Computed values

fcc Ag, B hopping between interstitial positions, path: the lowest for long-range travel by DFT (PBEsol) (remark: this method missed its lab check) -> energy barrier to migration with the cell volume changed hydrostatically by -1.5% 1.018 eV, energy barrier to migration with the cell volume changed hydrostatically by +1.5% 0.944 eV, minimum hopping barrier among orientations at ε_biaxial = -2% in the (111) plane 0.809 eV, minimum hopping barrier among orientations at ε_biaxial = +2% in the (111) plane 0.764 eV, migration energy at -1% strain under uniaxial stress along [100], most favorable orientation 0.925 eV, migration energy at +1% strain under uniaxial stress along [100], most favorable orientation 0.944 eV
wurtzite GaN, Re-for-Ga substitution (Re_Ga), in its lowest form at each charge by HSE06 hybrid DFT (remark: not checked against measurements) -> relaxation volume (charge state +2, electron reservoir at the VBM) 5.6 Å³, relaxation volume ΔV_rel of the +2 charge state, Fermi energy at the conduction band edge 17.8 Å³, change in formation energy per unit tensile biaxial strain in the (001) plane for charge state +2 with the Fermi level at the valence band maximum -178 meV/%, rate of change of formation energy with axial tensile strain, stress applied along [100] only, charge +2, electron chemical potential at the valence band maximum -60 meV/%
gaseous Mo(C6H6)(CO), name: (benzene)(carbonyl)molybdenum by ωB97M-V without VV10//ωB97X-D3(BJ) (remark: not checked against measurements) -> isotropic static electronic polarizability 18.0 Å³
polar orthorhombic (Pca21) HfO₂ with Al on 6.25% of the cation sites and compensating vacancies on 1.56% of the O sites, (111) film at -1% biaxial strain, one quasi-random Hf30Al2O63 cell, uniform polarization reversal with the polar and spacer layers swapping roles by r2SCAN+rVV10 (remark: another path to the same state is lower) -> transition-state cell volume normalized per cation site 33.82 Å³, computed energy band gap (at the transition state) 4.3 eV
pristine C54 TiSi₂(001), Si atom (bonded to 2 H and 2 N, and to Si of the surface) of intact adsorbed SiH2(NEt2)2, coverage 0.64 per nm² by RPBE ΔSCF on r2SCAN+rVV10 geometries (remark: its lab check passed, but had no case like this; the thin slab distorts; the surface is metastable, as it has a lower form; partly dissociated, with a bond stretched by over 18%) -> Fermi-referenced Si 2p3/2 XPS binding energy calibrated to a single measured peak 100.09 eV, Si 2p3/2 core-level shift with respect to the substrate line 1.02 eV
InGaZnO4 (R3m) with Sn on 25% of the Ga sites (3.1×10²¹ cm⁻³), crystal with Ga and Zn in separate layers, periodic array of neutral dopants, at the undoped r2SCAN lattice, no spin-orbit coupling by HSE06 on r2SCAN geometries (remark: not checked against measurements) -> doped-to-undoped band velocity ratio at the Fermi surface, corrected for supercell band folding 1, unfolded-band spectral weight at kF 82 %, fraction of the band's weight on tin at the Fermi surface 16 %, host band weight on the substitution site before doping (at the Fermi surface) 4.3 %
single substitutional Mn impurity in the surface plane of W(110) by BEEF-vdW on rescaled rev-vdW-DF2 geometries (remark: the same calculation in rev-vdW-DF2 missed its lab check on pure metals) -> substitutional formation energy referenced to a free Mn atom and solid W -3.38 eV, ΔE_seg (this site minus the equivalent site at 4.4 Å depth) -0.61 eV
solid Zr(C8H16NO)4 (C8H16NO has SMILES CC(C)N=C([O-])C(C)(C)C), molecular crystal, space group Cc, 2 formula units per primitive cell by PBE0-D4//rev-vdW-DF2 (remark: the same calculation in rev-vdW-DF2 missed its lab check on differences between like compounds; melting and decomposition are ignored; this method overstates metal-organics' vapor pressures, on average over tenfold) -> log10 of the vapor pressure in Pa at 25 °C -3.3, log10 of the vapor pressure in Pa at 200 °C 4.7, log10 of the vapor pressure in Pa at 250 °C 5.9, log10 of the vapor pressure in Pa at 300 °C 7.0, temperature giving 1 Torr saturation vapor pressure over the solid 399 K
Si(001) surface with a 2×1 surface unit cell and H termination, reaction SnH4(g) + H* → SnH3* + H2(g) (exchange with a surface group; the two bonds swap partners) at a surface Ge atom next to Si, 2.36 nm² cell by transition-state theory on ωB97M-V//r2SCAN+rVV10 (remark: not checked against measurements) -> base-10 logarithm of the per-site rate (s⁻¹, per free site) of barrier crossing from the gas at 1 Torr and 400 °C -11.8, base-10 logarithm of the per-site rate (s⁻¹, per free site) of barrier crossing from the gas at 1 Torr and 600 °C -8.3, base-10 logarithm of the per-site rate (s⁻¹, per free site) of barrier crossing from the gas at 1 Torr and 800 °C -6.1, base-10 logarithm of the per-site rate (s⁻¹, per free site) of barrier crossing from the gas at 1 Torr and 1000 °C -4.5, log₁₀ of the first-order rate constant for reaction from the adsorbed state, in s⁻¹, at 400 °C -4.2, log₁₀ of the first-order rate constant for reaction from the adsorbed state, in s⁻¹, at 600 °C -0.4
intermediate of the gas-phase ligand exchange Rh(C2H4)2(acac) + AlH3 → RhH(C2H4)2 + AlH2(acac), singlet, with both the old and the new bonds; acac: acetylacetonate by r2SCAN-D4//ωB97X-D3(BJ) (remark: not checked against measurements) -> H_rel (298 K, separated reactants as zero) -154.7 kJ mol⁻¹
Sc-terminated ScSi(010) with one Sc atom in the surface plane replaced by Ge, axes c < a < b by rev-vdW-DF2 (remark: this method missed its lab check on pure metals; run without spin, though it may be magnetic; reference state: run without spin, though it may be magnetic) -> ΔE_seg (this site minus the equivalent site at 4.8 Å depth) -1.19 eV
ZrHfO₄ in Pc, No. 7, missing O atom (v_O), on the O site with 2 Hf + 2 Zr neighbours at a mean 2.19 Å, net spin 1 μB at charge -1 and 0 μB at charge -2 by HISS (remark: this method missed its lab check) -> (2-/-) thermodynamic transition level above the valence band edge 6.03 eV, (2-/-) thermodynamic transition level below the conduction band edge 0.46 eV
monoclinic HfO₂, interstitial H atom complexed with a N-for-O substitution (Hᵢ–N_O), on the O site with 3 Hf neighbours at a mean 2.08 Å, net spin 1 μB at charge +3 and 0 μB at charge +2, in a metastable form at charge +3 by HSE06 hybrid DFT (remark: it has rearranged away from the named sites; one charge is never the lowest (negative U); the pair isn't bound at some charges; from an extrapolated curve; such values missed their lab check) -> ΔE_rel at q = +3, initial geometry q = +2 1.22 eV, S (q = +3, from the q = +2 geometry) 29
solid Zr(C7H13N2)2(NMe2)2 (C7H13N2 has SMILES CN=C(C)C=C(C)[N-]C), molecular crystal, space group P21/c, 4 formula units per primitive cell by r2SCAN+rVV10//rev-vdW-DF2 (remark: the same calculation in rev-vdW-DF2 missed its lab check on differences between like compounds) -> vibrationless sublimation energy Δ_subE at 0 K 143.9 kJ mol⁻¹, sublimation enthalpy at 298 K from the static energy with a −2RT correction 139.0 kJ mol⁻¹
gas-phase dissociation MoCl(NCMe)2⁺ → MoCl(NCMe) + MeCN⁺, NCMe: acetonitrile by ωB97M-V//ωB97X-D3(BJ) (remark: not checked against measurements; a ground state's spin is unsure) -> energy change on dissociation at 0 K 7.19 eV
reaction 2 Ru(CO)5(g) + 3 SiH4(g) → Ru2Si3(s) + 10 CO(g) + 6 H2(g) by optB88-vdW//rev-vdW-DF2 (remark: this method missed its lab check, putting depositions too far uphill) -> reaction energy from total electronic energies 3.54 eV, Gibbs reaction energy at 200 °C, all gases at 1 bar each -3.83 eV, Gibbs reaction energy at 300 °C, all gases at 1 bar each -5.22 eV, Gibbs reaction energy at 400 °C, all gases at 1 bar each -6.61 eV
α-cristobalite SiO₂(101) with 4.9 Q³ silanols/nm², surface O atom (bonded to Si, and to Si of the adsorbate; 0.3 Å below the adsorbate-free surface's top heavy atom) beside the adsorbed product of the step O-SiMe3* + SiH2Cl2 → O-SiH2Cl* + SiMe3Cl (earlier: SiMe3(NMe2) binds at O-H and loses NMe2 as HNMe2), coverage 0.61 per nm² by r2SCAN ΔSCF on r2SCAN+rVV10 geometries (remark: its lab check passed, but had no case like this; the product may have lower forms) -> O 1s BE (vs. E_vac of the adsorbate-free surface, one-point calibration to experiment) 538.22 eV, O 1s core-level shift with respect to the substrate line 0.24 eV, initial-state contribution to the O 1s core-level shift relative to the substrate peak 0.23 eV, final-state component of the O 1s CLS (referenced to the substrate line) 0.01 eV
hcp Co, substitutional Zn (Zn_Co) by RPBE (remark: this method missed its lab check) -> P_min, lowest principal value of the elastic dipole tensor Pij (P > 0 for expansion) 2.6 eV, P2, elastic dipole tensor eigenvalue with P1 ≤ P2 ≤ P3 (positive for expansion) 2.6 eV, elastic dipole tensor, max. principal value (> 0 for expansion) 3.1 eV
amorphous InGaZnO₄ with a low mass density of 5.24 g cm⁻³, O atom (bonded to 2 In and 1 Zn; to 2 In and 2 Zn without the defect; 2.71 Å from the defect) at interstitial H (charge -1; as a hydroxyl; nearest metals Ga at 2.4 Å, Zn at 2.5 Å, Ga at 2.6 Å, Zn at 2.6 Å and Zn at 3.0 Å) by r2SCAN meta-GGA (remark: such values missed their lab check; a learned potential made the glass; metals trap two of the electrons, and in HSE06 such forms are almost never as stable as charge +1; includes a lasting rearrangement of the glass) -> ¹⁷O C_Q 3.98 MHz, asymmetry parameter η of the electric field gradient tensor 0.47
Ge:ZrO₂, tetragonal P42/nmc, 6.25% cation-site substitution, dopants ordered into adjacent cation planes in turn perpendicular to the polar-phase b axis, stress-free, Zr30Ge2O64 cell by HSE06 hybrid DFT (remark: the same calculation in r2SCAN+rVV10 missed its lab check) -> εr^S (static, mean) 38.0, smallest principal component of the clamped static dielectric tensor 20.3, intermediate principal value of the clamped static dielectric tensor 44.5, largest principal static dielectric constant at fixed strain 49.1
θ-TaN in P6̄m2, No. 187 by r2SCAN meta-GGA (remark: not checked against measurements) -> ħ²ω_p² (Drude, E ∥ a) 0.980 eV², squared Drude plasma frequency (ħω_p)² along c 0.603 eV²
CCCHO on Ru(101̄5) by rev-vdW-DF2 -> minimum adsorbate–surface C–Ru distance 2.00 Å, minimum adsorbate–surface O–Ru distance 2.13 Å, maximum C–C bond distance in the adsorbate 1.44 Å, intra-adsorbate C–H bond length 1.10 Å, intra-adsorbate C–O bond length 1.31 Å
ZrSi₂ (111) surface in Cmcm, No. 63, outer planes as cut: Zr/Zr/Si/Si2 at depths of 0.0/0.7/0.9/1.7 Å, axes: 3.7 × 14.8 × 3.7 Å by RPBE//rev-vdW-DF2 (remark: not checked against measurements) -> surface energy γ (at mid-range chemical potentials) 2.1 J m-2
oxygen interstitial at the Σ75 asymmetric grain boundary (3 4̄ 0)/(2 1̄1 10) in face-centered cubic copper, misorientation angle 52.2°, site ranked 31 of 96 from the most stable by a learned potential, 1.04 solute atoms per nm² by DFT (PBEsol) (remark: not checked against measurements) -> segregation energy, E_seg = E(segregated) − E(most stable site in bulk Cu) -0.87 eV
shorted ferroelectric capacitor with P4mm PbTiO₃(001) meeting the terminal Rh plane of RhAl(001) at both interfaces, 17 cation planes thick, ending in TiO2, CsCl-type RhAl strained to fit the film, abrupt single-domain model by r2SCAN+rVV10 (remark: this method missed its lab check; the electrode is strained by up to 7.8%; carriers spilled into the film in r2SCAN+rVV10, so barriers and fields reflect a pinned band edge, not the interface; includes any change in the interface's bonding) -> n-type Schottky barrier for P away from the electrode relative to P toward it 1.10 eV, thick-film-scaled change in the interfacial barrier EC − EF on ferroelectric switching (P away from minus toward the electrode) 1.39 eV, λ_eff 0.067 Å
HfN in Fm3̄m, No. 225, vacancy-mediated migration of Au, on N's site, paired with a vacancy of N by optB86b-vdW on r2SCAN geometries (remark: not checked against measurements) -> vacancy–solute binding energy, positive for attraction 0.16 eV
substitutional nickel impurity on a host site 0.7 Å below the stepped (321) face of molybdenum by rev-vdW-DF2 (remark: this method missed its lab check on pure metals) -> E_f(Ni_Mo) referenced to solid Mo and FM bulk Ni 0.03 eV, ΔE_seg (this site minus the equivalent site at 4.0 Å depth) -0.79 eV
additional lithium atom in the amorphous La₂Si₂O₇ matrix, charge +1, mean over cells by r2SCAN meta-GGA (remark: a learned potential made the glass) -> Bader atomic charge of Li at the migration starting point 0.90 e, initial-state total magnetic moment for migration 0 μB, closest-atom distance from Li at the starting site for migration 1.88 Å, host strain energy at the start of the migration path 0.71 eV
pair of neutral He and Bi atoms in vacuum, lowest electronic state found, spin-unrestricted by scalar-relativistic r2SCAN -> excess of α over β electrons at an interatomic distance of 0.35 Å 1, excess of α over β electrons at an interatomic distance of 0.4 Å 1, excess of α over β electrons at an interatomic distance of 0.45 Å 1, excess of α over β electrons at an interatomic distance of 0.5 Å 1, excess of α over β electrons at an interatomic distance of 0.6 Å 1, excess of α over β electrons at an interatomic distance of 0.7 Å 1
amorphous In-Ga oxide (In:Ga = 1:5), Ga atom (bonded to 4 O; to 5 O without the defect; 2.22 Å from the defect) at an O vacancy holding one H (charge +1; as H on metal; the missing O was bonded to 3 Ga; nearest metals Ga at 2.0 Å, Ga at 2.2 Å, Ga at 2.7 Å, Ga at 3.0 Å and Ga at 3.3 Å) by HSE06 on r2SCAN geometries (remark: such values missed their lab check; a learned potential made the glass; includes a lasting rearrangement of the glass) -> C_Q(⁷¹Ga) -26.2 MHz
aqueous Ge(OH)₃-OSi(OH)₃ + HF reaction (Ge–O cleavage, SiGe oxide cluster model), 3 further explicit waters, etchant at 1 mol/L, associative path by LC-ωPBE-D3(BJ)/SMD//B3LYP-D4 (remark: this method missed its lab check) -> Gibbs energy ΔG of the post-reactive complex relative to the reactants at infinite separation (25 °C) 20.3 kJ mol⁻¹
single Li adatom on a free-standing pristine 1H-MoTe₂ monolayer, where it lands, in a periodic sheet of 63 atoms by r2SCAN+rVV10 (remark: the spin state depends on the k-mesh) -> highest occupied eigenvalue aligned to the electrostatic vacuum potential on the atom's side -3.64 eV, lowest unoccupied molecular orbital (LUMO) energy with respect to the vacuum on the atom's side of the sheet -3.49 eV